CuZnSe2 (R3m, rhombohedral) / DFT (r2SCAN) / calculated band gap 0.00 eV